First-principles data

| Compound | System | Functional | Remark | E_seg vs. the same defect in bulk Si (negative = bound) [eV] |
|---|---|---|---|---|
| diffusion of the interstitial H along the Σ5 (310)[001] symmetric tilt grain boundary in diamond-cubic Si | charge state q = 0 | DFT-r2SCAN | not checked against measurements | -0.49 |